We ran MS2 on a neutral vacant O site (Va_O) (site 3 of 4) in monoclinic CaZrNb2O8 [No. 5] (vs. pure elements, 24 atoms/cell) (remark: doubtful: it includes the strain energy of another functional's geometry) and found that its formation energy E_f is 5.70 eV.

When a neutral P antisite on the As site (P_As) (site 2 of 3) in trigonal GaAl5P3As3 [No. 156] (vs. pure elements, 48 atoms/cell) is calculated with SevenNet-0+D3(BJ) (machine-learned potential), the formation energy E_f is -0.26 eV.

We ran r²SCAN on a neutral vacant W site (Va_W) (site 2 of 2) in orthorhombic W2MoN3 [No. 38] (vs. pure elements, 30 atoms/cell) and found that its formation energy E_f is -2.72 eV.

When a neutral Cu-on-Zn antisite (11-fold site) in Cu5Zn8 [I-43m] (26-atom cell, Zn-rich) is calculated with GGA-PBE (remark: doubtful), the formation energy E_f is 0.34 eV.

We ran PBE+D4 on a neutral vacant Al site (Va_Al) in rhombohedral ordered In0.5Al0.5N [No. 160] (vs. pure elements, 28 atoms/cell) (remark: doubtful: it includes the strain energy of another functional's geometry) and found that its formation energy E_f is 8.49 eV.

We ran GGA-PBE on neutral interstitial Li (Li_i) in rhombohedral Zn2SnGeO6 [No. 146] (vs. pure elements, 40 atoms/cell) and found that its formation energy E_f is -0.54 eV.

We ran PET-OMAD-S (machine-learned potential) on a neutral vacant Ta site (Va_Ta) in rhombohedral TiTaCN [No. 160] (vs. pure elements, 28 atoms/cell) and found that its formation energy E_f is 3.53 eV.

We ran r²SCAN+rVV10 on a neutral Cd interstitial in Mg5ZnCdSe7 [Imm2] (28-atom cell, from the pure elements) (remark: doubtful: it includes the strain energy of another functional's geometry) and found that its formation energy E_f is 2.54 eV.